Crystal, Symmetry, Case, Functional, Theoretical bandgap [eV]
rhombohedral Zr3Si3N8, No. 146, "+1% uniaxial strain along [0001], other dimensions held", DFT-LDA, 2.3